Crystal	Case	Method	Remark	CBM weight on Re [%]	CB edge exchange splitting (minority spin minus majority spin) [eV]
R3m InGaZnO4 with 11.1% of the Zn atoms replaced by Re (1.4×10²¹ cm⁻³)	Ga/Zn layered crystal (distinct Ga and Zn layers), neutral dopant superlattice, pristine r2SCAN lattice constants, dopant site symmetry 1, without spin-orbit coupling	TASK on r²SCAN geometries	not checked against measurements; another form is close in energy, and other methods may prefer it	7.0	-0.101